r²SCAN run on rhombohedral Hf3Pt4 (space group No. 148) finished: mean interband ε2 from 800 to 2500 nm = 43
r²SCAN run on orthorhombic RhCuAuZn (space group No. 47) finished: mean interband ε2 from 800 to 2500 nm = 28
r²SCAN run on tetragonal TiPt2Au (space group No. 123) finished: mean interband ε2 from 800 to 2500 nm = 17
r²SCAN run on orthorhombic NbAs (space group No. 63) finished: mean interband ε2 from 800 to 2500 nm = 37